First-principles data

Task: estimate the r2SCAN+rVV10 result for Sn2Si5Ge7 [Imm2] (Imm2 order with 43% unlike pairs).
Answer: ΔE relative to the Imm2 ordered structure (29% unlike pairs) 0.837 meV/atom